[PET-MAD-S 1.6 (machine-learned potential)] TiSiC2 [P63mc], -1% biaxial strain in the (0001) plane: volume = 11.6 Å³/atom
[PBEsol+D3] ordered Mg0.5Zn0.5O [P3m1]: volume = 9.4 Å³/atom
[MACE-MPA-0 (machine-learned potential)] La2TiCoO6 [Fm-3m], at 8 GPa: volume = 11.8 Å³/atom
[DFT (PBEsol)] Ti5C2N3 [R-3m], -3% biaxial strain in the (0001) plane: volume = 9.1 Å³/atom